First-principles data

CaNbO3 in R-3c / DFT (r2SCAN) / mean density of states in a window of roughly ±0.4 eV centred on E$_{F}$ 0.329 states/eV per atom
AuAgZr$_{10}$ in C2/m / DFT (r2SCAN) / mean density of states in a window of roughly ±0.4 eV centred on E$_{F}$ 1.229 states/eV per atom / isotropic shear modulus μ (Hill approximation) 29.02 GPa / E$_{VRH}$ 79.39 GPa / Voigt-Reuss-Hill Poisson ratio ν$_{VRH}$ 0.368 / polycrystalline longitudinal elastic wave velocity v$_{l}$ 4.248 km/s / isotropic aggregate V$_{S}$ 1.941 km/s
Ga$_{5}$AlN$_{3}$P$_{3}$ in Cm / DFT (r2SCAN) / mean density of states in a window of roughly ±0.4 eV centred on E$_{F}$ 0.064 states/eV per atom
Zr2TiSn in P4/mmm / HISS / mean density of states in a window of roughly ±0.4 eV centred on E$_{F}$ 0.795 states/eV per atom